Computed values

Crystal & Space group & Method & Static dielectric constant & experiment \\
\hline
Ba3ZnNb2O9 & P-3m1 & r²SCAN & 52.2 & Ba3ZnNb2O9 (perovskite): static permittivity 41 (ceramic, 9.5 GHz, annealed in N2) \\
rhombohedral Ti5La5NaO18 & R3, #146 & r²SCAN & 83.4 & - \\